First-principles data

Formula  Symmetry  System  Theory  Remark  Result
Si-N bond-breaking reaction in wet etching of silicon nitride by aqueous H3PO4 plus H3O⁺ (cluster model Si(OH)2F-NHSiH3)  -  3 additional explicit water molecules, 1 M preassociated etchant, associative pathway  LC-ωPBE-D3(BJ)/SMD//B3LYP-D4  this method missed its lab check; the change with temperature is unreliable; ωB97M-V's Si-N barriers are far below those from measured etch rates  log10 of the Eyring rate constant per bond (s⁻¹) at 80 °C and 1 M preassociated etchant 7.2; log10 of the Eyring rate constant per bond (s⁻¹) at 160 °C and 1 M preassociated etchant 6.3
4H-silicon carbide  P63mc  O-Si pair (O_C–Si_C), 4H polytype, charge +1, spin 1/2, on the hexagonal site of C and the quasi-cubic site of C, about Cs symmetry, nucleus: Si with 4 C at 1.88 to 1.89 Å, 2.94 Å from the atom with the most spin  DD-PBE0 on HSE06 geometries  this charge is never the stable one  ∫(ρ↑ − ρ↓) dV over the atom's Voronoi cell 0.027 electrons
non-crystalline Ta3N5  -  one Ar atom, at one cell's bottleneck, in a ring of 5 Ta and 5 N atoms, centred 1.58 Å from the nearest atom of the undisturbed glass, closest contact Ar to N 2.49 Å  r2SCAN+rVV10  not checked against measurements; a learned potential made the glass; bonds of the glass change; a lower path may be missing  gas permeation barrier, taken as the maximum insertion energy along the easiest path through the glass with respect to the free gas 6.58 eV; ETS − E_min for diffusion (TS: highest point of the easiest path through the glass, min: lowest-energy site) 5.43 eV; ΔE_ZPE for the barrier to permeation 0.03 eV
amorphous In-Ga-Zn oxide (In:Ga:Zn = 1:2:1)  -  In atom (bonded to 6 O; to 7 O without the defect; 2.39 Å from the defect) at an O vacancy (charge +2; the missing O was bonded to 1 In and 2 Ga; nearest metals In at 2.4 Å, Ga at 2.4 Å, Zn at 2.7 Å, Zn at 2.8 Å and Zn at 3.0 Å)  r²SCAN  such values missed their lab check, which had only other elements; a learned potential made the glass  ¹¹⁵In nuclear quadrupole coupling constant (C_Q) -188 MHz; asymmetry parameter of the nuclear quadrupole interaction 0.56
adsorbate-free Ag(111) surface  -  ordered monolayer of the alkyne C20H38 (R-C≡CH → RCC* + ½ H2, R = octadecyl), areal density 3.97 nm⁻², 2-molecule supercell  rev-vdW-DF2  not checked against measurements  average reaction energy per adsorbate (uncoated surface and gas as reference, negative = favourable) -1.50 eV; area-normalised energy of reaction between the uncoated substrate and the vapour (negative when exothermic) -6.0 eV/nm²; work function of the surface without the monolayer 4.80 eV
fourth transition state in the aqueous cleavage of the Si-Si bond of Si(NH2)3-SiH3 (a cluster model of silicon-rich nitride) by HF2⁻  -  3 further explicit waters, etchant at 1 mol/L, associative path; at this point: H transfer  ωB97M-V/SMD//B3LYP-D4  -  IAO partial charge of the central Si 1.85 e; IAO-derived partial atomic charge on the Si being displaced 0.04 e
bare β-Si3N4(0001)  -  C atom (bonded to H, 2 C and Zr) of intact adsorbed ZrCp(NMe2)3, coverage 0.67 per nm²  PBEsol ΔSCF on r2SCAN+rVV10 geometries  its lab check passed, but had no case like this; the surface is metastable, as it has a lower form; partly dissociated, with a bond stretched by over 18%  C 1s binding energy (referenced to the vacuum level of the adsorbate-free surface, calibrated to one measured line) 289.32 eV
CHCCHCCF2 adsorbed on Al/Cu-terminated θ-CuAl2(101)  -  -  RPBE//rev-vdW-DF2  the same calculation in rev-vdW-DF2 missed its lab check on binding energies  Gibbs adsorption energy within the harmonic approximation at 200 °C and 10 Pa -0.24 eV; Gibbs adsorption energy within the harmonic approximation at 300 °C and 10 Pa 0.09 eV; Gibbs adsorption energy within the harmonic approximation at 400 °C and 10 Pa 0.42 eV
orthorhombic antimony triselenide  Pnma  Br atom occupying a Se lattice site (Br_Se), 4c Wyckoff site, 3 Sb neighbors, mean distance 2.76 Å  DD-RSH-CAM  a lower state may be missing; this method missed its lab check  transition level (+/-) above Ev 1.20 eV; transition level (+/-) below Ec 0.17 eV
(2×1) Ge(100) with one hydrogen atom chemisorbed on each atom of the surface dimers  -  etch step (*Ge)2(*GeH)Ge(NH2) + HF(g) → (*Ge)2GeF(NH2) + *GeH2 (HF breaking the Ge-Ge dimer bond), 1.28 nm² supercell  HSE06-D3(BJ)//r2SCAN+rVV10  not checked against measurements  ΔE_ads prior to reaction (< 0 when bound) -0.71 eV; ΔE (separated reactants → product) -0.47 eV
ordered Hf0.5Zr0.5O2  Pc  F-F pair (F_O–F_O), polar orthorhombic phase, Hf and Zr in alternate (001) planes, charge -1, spin 1/2, on the O site with 1 Hf and 2 Zr at a mean 2.11 Å and the O site with 1 Hf and 2 Zr at a mean 2.11 Å, about C1 symmetry, nucleus: F with 1 Hf at 2.19 Å, 2 Zr at 2.20 to 2.34 Å and 1 O at 2.49 Å, part of the defect, 2.2 Å from the atom with the most spin  HSE06  this charge is never the stable one; in a test radical the isotropic part was over 25% off the all-electron value  ¹⁹F hyperfine A-tensor eigenvalue with the smallest absolute value 17.3 MHz; principal value of A(¹⁹F) with the second-largest magnitude 17.8 MHz; largest-magnitude principal value of the ¹⁹F hyperfine tensor 113 MHz; core-polarization contribution to the isotropic ¹⁹F hyperfine constant -18.6 MHz
hydroxylated anatase TiO2(001), with 4.7 terminal OH per nm²  -  surface O atom (bonded to H and Ti, and to Ti of the adsorbate; 0.4 Å above the adsorbate-free surface's top heavy atom) beside the adsorbed product of the step O-H* + Ti(OMe)4 → O-Ti(OMe)3* + MeOH, coverage 0.78 per nm²  r2SCAN+rVV10  the real surface's full reconstruction is left out; the product may have lower forms  bonded O–H distance 0.96 Å; bonded O–Ti distance 1.98 Å; O(surface)-Ti(adsorbate) bond distance 2.00 Å
Si vacancy near the SiO2/Si0.75Ge0.25(110) interface (Si0.75Ge0.25 strained to Si)  -  Si0.75Ge0.25 side of interface 1, d = 8.7 Å, NN = 3 Ge + 1 Si  r²SCAN  one site in one model; shallow levels aren't counted  most stable defect charge state with the Fermi energy at the valence-band maximum of Si0.75Ge0.25 0.00 e; stable charge state for the Fermi level at the Si0.75Ge0.25 conduction band minimum -1 e
alpha-aluminum oxide  R-3c  Co atom occupying an Al lattice site (Co_Al), total magnetic moment 1 μB for q = +1 and 0 μB for q = 0  HSE06 + one-dimensional multiphonon theory  such values missed their lab check badly, and real capture can be far faster  direct MPE hole capture cross section at 300 K (initial charge 0) 1.3e-15 cm²; direct MPE hole capture cross section at 150 K (initial charge 0) 1.8e-15 cm²; direct MPE hole capture cross section at 450 K (initial charge 0) 1e-15 cm²; direct multiphonon hole capture coefficient at 300 K for the defect in charge state 0 1e-08 cm³/s; activation energy of the hole capture cross section near 300 K for charge state 0 -0.01 eV
amorphous TiSi2O6  -  reaction Si-O + H2O → Si-OH + H-O of one molecule with one Si-O bond, at one 1.61 Å bond picked for a low transition state, with the attacked Si bonded to 4 O, and the leaving O to 1 Si and 2 Ti at angles of 111° and 138° to the bond  rev-vdW-DF2 on r2SCAN+rVV10 geometries  not checked against measurements; a learned potential made the glass; other bonds change too; the search is unsure in glasses with a metal; counted from a lower form of the glass  energy of the molecular precursor state relative to the gas-phase molecule plus the empty glass -0.93 eV
bond-breaking step that turns adsorbed SiCl2I into adsorbed SiCl2 plus iodine adatom on Co/Si-terminated CoSi2(110)  -  -  harmonic transition-state theory on optB88-vdW//rev-vdW-DF2  the same calculation in rev-vdW-DF2 missed its lab check on barriers  log10 of the forward rate constant in s⁻¹ at 200 °C 11.7; log10 of the forward rate constant in s⁻¹ at 300 °C 11.9; log10 of the forward rate constant in s⁻¹ at 400 °C 12.0; log10(k_rev/s⁻¹) at 300 °C, per site at unit coverages 11.6